Computed values

* tetragonal AuKTe2 [P4/mbm, #127], fixed KAuSe2 cell: DFT-r2SCAN mean distance to the closest neighbouring atom 2.828 Å, mean distance between the tellurium site and the 2 closest atoms 2.628 Å
* HfAgGa [P-6m2], on the lattice of HfPdGa: DFT-r2SCAN mean distance to the closest neighbouring atom 2.683 Å, mean distance between the silver site and the 3 closest atoms 2.546 Å
* A15 V3Ge, shear strain of +2.4% between the [001] and [110] directions: DFT-r2SCAN mean distance to the closest neighbouring atom 2.438 Å, smallest first-neighbour distance of vanadium 2.368 Å, longest V bond length in the first coordination shell 2.966 Å
* rhombohedral AuBa2O2F [R-3m, #166], fixed Ba2AgO2F cell: DFT-r2SCAN mean distance to the closest neighbouring atom 2.340 Å, mean distance between the gold site and the 2 closest atoms 2.009 Å
* tetragonal CuTaSi2 [P4/nmm, #129], fixed HfCuSi2 cell: DFT-r2SCAN mean distance to the closest neighbouring atom 2.554 Å, mean distance between the tantalum site and the 12 closest atoms 2.842 Å
* tetragonal AuPt2Mg3 [P4/mmm, #123]: DFT-r2SCAN mean distance to the closest neighbouring atom 2.745 Å, lattice parameter a 3.036 Å, lattice parameter c 10.50 Å, first-shell ⟨d⟩ at the Mg site 2.917 Å
* rhombohedral BiTaLi2O6 [R3, #146], ε_biax = +1.5% in the (0001) plane, all other strains zero: DFT-r2SCAN mean distance to the closest neighbouring atom 1.996 Å, smallest first-neighbour distance of tantalum 1.947 Å, longest Ta bond length in the first coordination shell 2.043 Å
* trigonal GeSi5C6 [P31m, #157], fixed SnSi5C6 cell: DFT-r2SCAN mean distance to the closest neighbouring atom 1.923 Å, mean distance between the germanium site and the 4 closest atoms 2.006 Å
* cubic AuV2Ti [F-43m, #216], fixed TiV2Ir cell: DFT-r2SCAN mean distance to the closest neighbouring atom 2.623 Å, mean distance between the gold site and the 8 closest atoms 2.623 Å
* RuB2 [Pmmn], +1% biaxial strain in the (010) plane, other dimensions held: DFT-r2SCAN mean distance to the closest neighbouring atom 1.939 Å, smallest first-neighbour distance of ruthenium 2.169 Å, longest Ru bond length in the first coordination shell 2.300 Å
* monoclinic Bi2RbCsS4 [C2, #5], shear strain of +2.4% between the [100] and [010] directions: DFT-HSE06 mean distance to the closest neighbouring atom 2.756 Å, smallest first-neighbour distance of cesium 3.462 Å, longest Cs bond length in the first coordination shell 3.534 Å
* WRhO4 [Cmmm], on the lattice of WCrO4: DFT-PBEsol mean distance to the closest neighbouring atom 1.929 Å, mean distance between the rhodium site and the 6 closest atoms 1.971 Å
* hexagonal VLiO2 [P6_3/mmc, #194], fixed LiNbO2 cell: DFT-r2SCAN mean distance to the closest neighbouring atom 2.095 Å, mean distance between the vanadium site and the 6 closest atoms 2.067 Å
* Sn2Cd2SeTe3 [R3m], on the lattice of Sn2Ge2SeTe3: r2SCAN+rVV10 mean distance to the closest neighbouring atom 3.003 Å, mean distance between the cadmium site and the 6 closest atoms 2.998 Å
* α-CF4 [C2/c], at 2 GPa: HSE06+D3 mean distance to the closest neighbouring atom 1.324 Å, smallest first-neighbour distance of fluorine 1.323 Å, longest F bond length in the first coordination shell 1.324 Å
* Cu3Sn [P63/mmc], +3% biaxial strain in the (11-20) plane, other dimensions held: DFT-r2SCAN mean distance to the closest neighbouring atom 2.634 Å, smallest first-neighbour distance of copper 2.585 Å, longest Cu bond length in the first coordination shell 3.071 Å
* trigonal AlSiP [P3m1, #156], ε_biax = -4.5% in the (0001) plane, all other strains zero: DFT-r2SCAN mean distance to the closest neighbouring atom 2.277 Å, smallest first-neighbour distance of silicon 2.244 Å, longest Si bond length in the first coordination shell 2.425 Å
* KF [Fm-3m], +1.6% biaxial strain in the (111) plane, other dimensions held: DFT-HSE06 mean distance to the closest neighbouring atom 2.718 Å, smallest first-neighbour distance of fluorine 2.718 Å, longest F bond length in the first coordination shell 2.718 Å
* tetragonal ZnCu3Sc2Mg2 [P-4m2, #115], fixed Mg2Sc2Au3Zn cell: DFT-r2SCAN mean distance to the closest neighbouring atom 2.852 Å, mean distance between the copper site and the 8 closest atoms 2.860 Å
* monoclinic PbTl2HgCl4 [C2/m, #12], ε_biax = -3% in the (100) plane, all other strains zero: DFT-r2SCAN mean distance to the closest neighbouring atom 2.973 Å, smallest first-neighbour distance of chlorine 2.847 Å, longest Cl bond length in the first coordination shell 3.138 Å
* HPbSeCl [C2/m], +3% biaxial strain in the (001) plane, other dimensions held: r2SCAN+rVV10 mean distance to the closest neighbouring atom 2.102 Å, smallest first-neighbour distance of lead 2.735 Å, longest Pb bond length in the first coordination shell 2.929 Å
* monoclinic GaInS3 [P2_1/m, #11], fixed InGaSe3 cell: rVV10 mean distance to the closest neighbouring atom 2.426 Å, mean distance between the sulfur site and the 3 closest atoms 2.550 Å
* orthorhombic Zn2BaO3 [Immm, #71], fixed SrZn2O3 cell: DFT-HSE06 mean distance to the closest neighbouring atom 2.100 Å, mean distance between the barium site and the 8 closest atoms 2.724 Å
* trigonal In5AlAs3Bi3 [P3m1, #156], uniaxial strain ∥ [11-20]: -3%, transverse dimensions constant: DFT-r2SCAN mean distance to the closest neighbouring atom 2.649 Å, smallest first-neighbour distance of indium 2.626 Å, longest In bond length in the first coordination shell 2.899 Å